MgZnS2 (magnesium zinc sulfide) (Pmc21), (010) facet, 6.8 Å thick film | sX-LDA | calculated Eg^dir: 3.596 eV
Sc4Pd5Ag (P4/mmm), (110) surface, 9.3 Å film | r2SCAN+SOC | work function Φ: 3.84 eV
BNbO4 (F-43m), (110) facet, 8.1 Å thick film | vdW-DF2 | electron affinity (EA): 6.01 eV
HfRu2Ge (hafnium ruthenium germanide) (Fm-3m), (110) facet, 8.8 Å thick film | PBEsol | specific surface energy: 2.28 J/m2
BiGaO3 (bismuth gallium oxide) (R-3), (11-20) facet, 7.8 Å thick film | r2SCAN+D3(BJ)-ATM | calculated bandgap: 3.17 eV
CoRhF6 (cobalt rhodium fluoride) (R-3), (11-20) facet, 5.0 Å thick film | PBEsol | density of states within about 0.2 eV of the Fermi energy: 0.628 states/eV per atom | spin polarisation near the Fermi level: -92.46 % | largest atomic spin magnetic moment: 2.719 μ_B
Nb2AlC MAX phase, Pb_Al defect, 1 of 8 replaced | BEEF-vdW | density of states within about 0.4 eV of the Fermi energy: 0.388 states/eV per atom
Zr2PtSi2Ge (Pmn21) | r2SCAN+SOC (remark: doubtful: it includes the strain energy of another functional's geometry) | formation energy per atom: -0.83 eV atom⁻¹
Fe7Rh intermetallic (Im-3m), neutral V_Rh defect, in the rhodium-rich limit, using a cell of 32 atoms | r2SCAN | E_f: 2.62 eV
V3Mo3Sb2 (vanadium molybdenum antimonide) (R32), (10-10) facet, 6.1 Å thick film | HSE06 | work function Φ: 4.14 eV
Cs2AuMnBr6 (I4/mmm), (100) surface, 11.6 Å film | PET-OMat-S (machine-learned potential) | specific surface energy: 0.05 J/m2
Al4P3As (P3m1) | LDA (remark: doubtful: it includes the strain energy of another functional's geometry) | formation energy per atom: -0.56 eV atom⁻¹
TiCuAl2 intermetallic (R-3m), (11-20) facet, 5.6 Å thick film | PET-OMAD-S (machine-learned potential) | specific surface energy: 1.41 J/m2
Mg3Rh2NiIn3 intermetallic (P-62m), (10-10) facet, 19.6 Å thick film | GAM (remark: doubtful: it includes the strain energy of another functional's geometry) | specific surface energy: 1.29 J/m2
Sr5Ge2Sb (Fmmm), neutral Ge_Sb defect, supercell of 32 atoms | r2SCAN | mean outward relaxation of the nearest neighbours around the defect: -0.056 Å | largest host-atom relaxation distance: 0.093 Å
Hf3GaC2 (hafnium gallium carbide) (P63/mmc), neutral Ga_Hf defect (6-fold site), 36-atom cell, μi = μi(pure element) | PBEsol | E_f: 5.47 eV